Simulation summary

Task: estimate the PET-OMAD-S (machine-learned potential) result for trigonal HfZrTiN3 (No. 156).
Answer: volume per atom 10.8 Å³/atom

Task: estimate the DFT-PBEsol result for orthorhombic Pt10GaAlP2 (No. 47) (ε_[100] = +1.5%, uniaxial).
Answer: average DOS within approximately ±0.4 eV of the Fermi level 0.209 states/eV per atom, energy relative to the unstrained structure 1.623 meV atom⁻¹ and uniaxial stress σ (positive in tension) 2.286 GPa

Q: What does DFT-PBE give for K3Fe2Cl7 (I4/mmm)?
A: The magnetization M is 0.67 μ_B/atom.

Task: estimate the MACE-MPA-0+D3(BJ) (machine-learned potential) result for tetragonal hafnium germanate (No. 113).
Answer: arithmetic mean of the Voigt and Reuss shear moduli 101.6 GPa, E_Hill 260.4 GPa, C11 250.7 GPa, C12 170.3 GPa, C13 137.4 GPa and C33 419.9 GPa

Q: What does vdW-DF-C09 give for B2 CdAg?
A: The bulk modulus is 103 GPa.

Q: What does DFT-PBEsol give for tetragonal Ba3TiO5 (No. 140) (under 8 GPa)?
A: The computed direct gap E_g,dir is 2.629 eV.

Q: What does MACE-MPA-0 (machine-learned potential) give for trigonal Cd4Pb2S3Se3 (No. 156) (remark: without LO-TO splitting)?
A: The highest optical phonon frequency at Γ is 250 1/cm.

Q: What does DFT (LDA) give for NaCl-type lutetium monoselenide?
A: The formation energy is -1.74 eV per atom.

Task: estimate the DFT-PBEsol result for wurtzite tin carbide (No. 186) (biaxially strained by -0.75% in the (0001) plane).
Answer: computed direct gap E_g,dir 0.996 eV

Task: estimate the Stillinger-Weber (force field) result for trigonal CdHgSSe (No. 156) (ε_[0001] = -0.8%, uniaxial).
Answer: lowest optical phonon frequency at Γ (imaginary shown as negative) 64.92 1/cm

Q: What does DFT-PBEsol give for trigonal Nb3VC3Si (No. 156) (ε_[1-100] = -3%, uniaxial)?
A: The average DOS within approximately ±0.4 eV of the Fermi level is 0.498 states/eV per atom.

Task: estimate the DFT-PBE result for monoclinic HfSiC2 (No. 8) (remark: doubtful).
Answer: electron effective mass 0.74 m₀